Calculated properties

At the r2SCAN level, Ge₄Pd₃Sr₂Zn (P4̄m2) shows an EFG Vzz (Sr) of 2.21 ×10²¹ V/m², an EFG asymmetry (Sr) of 0.58, an absolute value of the nuclear quadrupole coupling constant of strontium of 16.3 MHz, a highest zero-field quadrupole resonance frequency of the Sr nuclei of 2.64 MHz, an EFG Vzz (Zn) of -0.55 ×10²¹ V/m² and an EFG asymmetry (Zn) of 0.00.

At the r2SCAN level, CuNdS₃Sr (Pnma) shows an EFG Vzz (Sr) of -1.47 ×10²¹ V/m², an EFG asymmetry (Sr) of 0.54, an absolute value of the nuclear quadrupole coupling constant of strontium of 10.9 MHz, a highest zero-field quadrupole resonance frequency of the Sr nuclei of 1.77 MHz, an EFG Vzz (Cu) of -0.88 ×10²¹ V/m² and an EFG asymmetry (Cu) of 0.25.

According to r2SCAN, N₂O₂Sr₂U (I4/mmm) has an EFG Vzz (O) of -2.06 ×10²¹ V/m², an EFG asymmetry (O) of 0.00, an absolute value of the nuclear quadrupole coupling constant of oxygen of 1.27 MHz, a highest zero-field quadrupole resonance frequency of the O nuclei of 0.382 MHz, an EFG Vzz (N) of -0.95 ×10²¹ V/m² and an EFG asymmetry (N) of 0.36.

According to r2SCAN, LiPrW₂O₈ (lithium praseodymium tungstate) (P1̄) has an EFG Vzz (Li) of -0.22 ×10²¹ V/m², an EFG asymmetry (Li) of 0.76, an absolute value of the nuclear quadrupole coupling constant of lithium of 0.216 MHz and a highest zero-field quadrupole resonance frequency of the Li nuclei of 0.118 MHz.

According to r2SCAN+rVV10, As₂K₃S₈Sm (C2/c) has an EFG Vzz (As) of -4.19 ×10²¹ V/m², an EFG asymmetry (As) of 0.17, an absolute value of the nuclear quadrupole coupling constant of arsenic of 31.5 MHz and a highest zero-field quadrupole resonance frequency of the As nuclei of 15.8 MHz.

At the r2SCAN+rVV10 level, AgLa₂Te₄ (P2₁/m) shows an EFG Vzz (Ag) of 5.64 ×10²¹ V/m² and an EFG asymmetry (Ag) of 0.37.

At the r2SCAN level, GdNi12B6 (R-3m) shows an EFG Vzz (Gd) of -4.83 ×10²¹ V/m², an EFG asymmetry (Gd) of 0.00, an absolute value of the nuclear quadrupole coupling constant of gadolinium of 148 MHz, a highest zero-field quadrupole resonance frequency of the Gd nuclei of 74.2 MHz, an EFG Vzz (B) of 0.59 ×10²¹ V/m² and an EFG asymmetry (B) of 0.45.

According to r2SCAN, Ba2SrCaAg (P4/mmm) has an EFG Vzz (Ba) of -6.36 ×10²¹ V/m², an EFG asymmetry (Ba) of 0.21, an absolute value of the nuclear quadrupole coupling constant of barium of 36.3 MHz, a highest zero-field quadrupole resonance frequency of the Ba nuclei of 18.3 MHz, an EFG Vzz (Sr) of -0.28 ×10²¹ V/m² and an EFG asymmetry (Sr) of 0.00.

At the r2SCAN level, CuTaZr (P4/nmm) shows an EFG Vzz (Zr) of 0.65 ×10²¹ V/m², an EFG asymmetry (Zr) of 0.00, an absolute value of the nuclear quadrupole coupling constant of zirconium of 2.75 MHz, a highest zero-field quadrupole resonance frequency of the Zr nuclei of 0.825 MHz, an EFG Vzz (Ta) of 17.3 ×10²¹ V/m² and an EFG asymmetry (Ta) of 0.00.

At the r2SCAN level, IrSc₆Se₂ (P6̄2m) shows an EFG Vzz (Se) of -4.06 ×10²¹ V/m² and an EFG asymmetry (Se) of 0.00.

At the r2SCAN level, CLaSnY₂ (P4/mmm) shows an EFG Vzz (Sn) of 7.13 ×10²¹ V/m², an EFG asymmetry (Sn) of 0.00, an EFG Vzz (C) of -0.42 ×10²¹ V/m² and an EFG asymmetry (C) of 0.00.

At the r2SCAN level, Ca₂CuFeO₃Se (P4/nmm) shows an EFG Vzz (Cu) of -0.63 ×10²¹ V/m², an EFG asymmetry (Cu) of 0.00, an absolute value of the nuclear quadrupole coupling constant of copper of 3.36 MHz, a highest zero-field quadrupole resonance frequency of the Cu nuclei of 1.68 MHz, an EFG Vzz (Fe) of 3.65 ×10²¹ V/m² and an EFG asymmetry (Fe) of 0.00.

According to r2SCAN, BaSr4Ga2 (Cmmm) has an EFG Vzz (Ba) of 5.50 ×10²¹ V/m², an EFG asymmetry (Ba) of 0.01, an absolute value of the nuclear quadrupole coupling constant of barium of 31.4 MHz, a highest zero-field quadrupole resonance frequency of the Ba nuclei of 15.7 MHz, an EFG Vzz (Ga) of -4.62 ×10²¹ V/m² and an EFG asymmetry (Ga) of 0.07.

According to r2SCAN, Mg2NiRuSb2 (Ibam) has an EFG Vzz (Sb) of -14.9 ×10²¹ V/m², an EFG asymmetry (Sb) of 0.11, an absolute value of the nuclear quadrupole coupling constant of antimony of 195 MHz and a highest zero-field quadrupole resonance frequency of the Sb nuclei of 58.4 MHz.

At the r2SCAN+U+rVV10 level, Br₈KSn₂V (P1̄) shows an EFG Vzz (K) of -1.66 ×10²¹ V/m², an EFG asymmetry (K) of 0.63, an absolute value of the nuclear quadrupole coupling constant of potassium of 2.42 MHz, a highest zero-field quadrupole resonance frequency of the K nuclei of 1.29 MHz, an EFG Vzz (Sn) of -7.11 ×10²¹ V/m² and an EFG asymmetry (Sn) of 0.24.

At the r2SCAN level, Zn2GeSiN4 (P21) shows an EFG Vzz (Ge) of -1.00 ×10²¹ V/m², an EFG asymmetry (Ge) of 0.99, an absolute value of the nuclear quadrupole coupling constant of germanium of 4.75 MHz, a highest zero-field quadrupole resonance frequency of the Ge nuclei of 0.725 MHz, an EFG Vzz (Si) of 0.45 ×10²¹ V/m² and an EFG asymmetry (Si) of 0.62.

According to r2SCAN, La2Ir4Ga3Sn (P-4m2) has an EFG Vzz (La) of 3.12 ×10²¹ V/m², an EFG asymmetry (La) of 0.15, an absolute value of the nuclear quadrupole coupling constant of lanthanum of 15.5 MHz, a highest zero-field quadrupole resonance frequency of the La nuclei of 3.32 MHz, an EFG Vzz (Sn) of -6.13 ×10²¹ V/m² and an EFG asymmetry (Sn) of 0.00.

At the r2SCAN level, Au₅CuSc₆ (Cmmm) shows an EFG Vzz (Cu) of 0.74 ×10²¹ V/m², an EFG asymmetry (Cu) of 0.02, an absolute value of the nuclear quadrupole coupling constant of copper of 3.95 MHz and a highest zero-field quadrupole resonance frequency of the Cu nuclei of 1.97 MHz.

According to r2SCAN, Cu2ZnSi (R-3m) has an EFG Vzz (Cu) of 0.11 ×10²¹ V/m², an EFG asymmetry (Cu) of 0.00, an absolute value of the nuclear quadrupole coupling constant of copper of 0.606 MHz, a highest zero-field quadrupole resonance frequency of the Cu nuclei of 0.303 MHz, an EFG Vzz (Zn) of -2.60 ×10²¹ V/m² and an EFG asymmetry (Zn) of 0.00.

At the r2SCAN level, Fe₃Si (triiron silicide) (Pm3̄m) shows an EFG Vzz (Fe) of -5.71 ×10²¹ V/m², an EFG asymmetry (Fe) of 0.00 and an EFG Vzz (Si) of 0.00 ×10²¹ V/m².

According to r2SCAN, Sc2CuAs (P21/m) has an EFG Vzz (Cu) of 3.45 ×10²¹ V/m², an EFG asymmetry (Cu) of 0.68, an absolute value of the nuclear quadrupole coupling constant of copper of 18.4 MHz, a highest zero-field quadrupole resonance frequency of the Cu nuclei of 9.86 MHz, an EFG Vzz (As) of 1.65 ×10²¹ V/m² and an EFG asymmetry (As) of 0.38.

At the r2SCAN level, CGa₂La₂Ru₂ (C2/m) shows an EFG Vzz (C) of -3.13 ×10²¹ V/m² and an EFG asymmetry (C) of 0.29.

According to r2SCAN, CaNaO₁₂ScSi₄Zn (C2) has an EFG Vzz (Sc) of 1.18 ×10²¹ V/m², an EFG asymmetry (Sc) of 0.94, an absolute value of the nuclear quadrupole coupling constant of scandium of 6.28 MHz and a highest zero-field quadrupole resonance frequency of the Sc nuclei of 1.22 MHz.

According to r2SCAN, Na₂PaScSe₄ (P2/m) has an EFG Vzz (Sc) of -0.36 ×10²¹ V/m², an EFG asymmetry (Sc) of 0.48, an absolute value of the nuclear quadrupole coupling constant of scandium of 1.90 MHz and a highest zero-field quadrupole resonance frequency of the Sc nuclei of 0.397 MHz.

According to r2SCAN, Ge₂K₂O₇Sn₂ (P3̄m1) has an EFG Vzz (Ge) of 7.74 ×10²¹ V/m², an EFG asymmetry (Ge) of 0.00, an absolute value of the nuclear quadrupole coupling constant of germanium of 36.7 MHz and a highest zero-field quadrupole resonance frequency of the Ge nuclei of 6.11 MHz.

According to r2SCAN, HfPdAs (P-62m) has an EFG Vzz (Hf) of -10.6 ×10²¹ V/m², an EFG asymmetry (Hf) of 0.01, an absolute value of the nuclear quadrupole coupling constant of hafnium of 863 MHz and a highest zero-field quadrupole resonance frequency of the Hf nuclei of 185 MHz.

According to r2SCAN, CCr₂ScSi₂Y (Cm) has an EFG Vzz (Y) of 0.92 ×10²¹ V/m², an EFG asymmetry (Y) of 0.66, an EFG Vzz (Sc) of -0.85 ×10²¹ V/m², an EFG asymmetry (Sc) of 0.90, an absolute value of the nuclear quadrupole coupling constant of scandium of 4.51 MHz and a highest zero-field quadrupole resonance frequency of the Sc nuclei of 0.883 MHz.

At the r2SCAN level, Al₂CoNTa₃ (Fd3̄m) shows an EFG Vzz (N) of -0.32 ×10²¹ V/m², an EFG asymmetry (N) of 0.21, an absolute value of the nuclear quadrupole coupling constant of nitrogen of 0.156 MHz and a highest zero-field quadrupole resonance frequency of the N nuclei of 0.125 MHz.

According to r2SCAN, AlIrSc (Pnma) has an EFG Vzz (Sc) of -2.70 ×10²¹ V/m², an EFG asymmetry (Sc) of 0.37, an absolute value of the nuclear quadrupole coupling constant of scandium of 14.3 MHz, a highest zero-field quadrupole resonance frequency of the Sc nuclei of 3.03 MHz, an EFG Vzz (Al) of 2.61 ×10²¹ V/m² and an EFG asymmetry (Al) of 0.16.

According to r2SCAN, InNiSe₂ (Cc) has an EFG Vzz (Ni) of 13.7 ×10²¹ V/m², an EFG asymmetry (Ni) of 0.27, an absolute value of the nuclear quadrupole coupling constant of nickel of 53.5 MHz, a highest zero-field quadrupole resonance frequency of the Ni nuclei of 27.1 MHz, an EFG Vzz (In) of 1.49 ×10²¹ V/m² and an EFG asymmetry (In) of 0.92.

At the r2SCAN level, TiCu2Ga3 (Cmmm) shows an EFG Vzz (Ti) of -0.45 ×10²¹ V/m², an EFG asymmetry (Ti) of 0.38, an absolute value of the nuclear quadrupole coupling constant of titanium of 2.68 MHz, a highest zero-field quadrupole resonance frequency of the Ti nuclei of 0.566 MHz, an EFG Vzz (Cu) of 1.73 ×10²¹ V/m² and an EFG asymmetry (Cu) of 0.10.

According to r2SCAN+rVV10, C₄H₈ClN₃O (P2₁/c) has an EFG Vzz (O) of -15.2 ×10²¹ V/m², an EFG asymmetry (O) of 0.04, an absolute value of the nuclear quadrupole coupling constant of oxygen of 9.41 MHz, a highest zero-field quadrupole resonance frequency of the O nuclei of 2.82 MHz, an EFG Vzz (Cl) of -2.77 ×10²¹ V/m² and an EFG asymmetry (Cl) of 0.96.